First-principles data

formula; case; method; remark; ΔE_ads relative to the clean surface (positive = weaker adsorption) [eV]
H2O(ad) on an Ir(211) slab preloaded with 1.6 C5H4Et groups per nm²; surface cell area 1.82 nm²; RPBE//rev-vdW-DF2; "the same calculation in rev-vdW-DF2 missed its lab check on clean surfaces; the clean surface's cell may differ in width"; 0.13
HCO adsorbed on the Ru(10-15) surface with 1.8 preadsorbed acetylacetonate ligands per nm²; 1.69 nm² cell, acac: acetylacetonate; RPBE//rev-vdW-DF2; "the same calculation in rev-vdW-DF2 missed its lab check on clean surfaces; the clean surface's cell may differ in width"; -0.04
MoH2Cp2 adsorbed on Mo(110) precovered with 1.1 (Cp) per nm²; 1.75 nm² cell; optB88-vdW//rev-vdW-DF2; "the same calculation in rev-vdW-DF2 missed its lab check on clean surfaces; an adsorbate's ring lies on the surface, and has nearly left its metal; it may split as it lands; an adsorbed state may be short-lived"; 0.29
COOH adsorbed on the (111) surface of Rh precovered with 2.5 Me-amd per nm²; 1.57 nm² cell, Me-amd: N,N'-dimethylacetamidinate; rev-vdW-DF2; "this method missed its lab check on clean surfaces; the clean surface's cell may differ in width"; -0.28